First-principles data

## VNb3CN3 (P3m1)
SevenNet-l3i5 (machine-learned potential) results
remark: without LO-TO splitting
highest phonon wavenumber at q = 0 (without LO–TO splitting): 779 cm⁻¹

## BSi2As (I-42d, tetragonal), at 4.5 GPa
PBEsol results
remark: without LO-TO splitting
highest phonon wavenumber at q = 0 (without LO–TO splitting): 780 cm⁻¹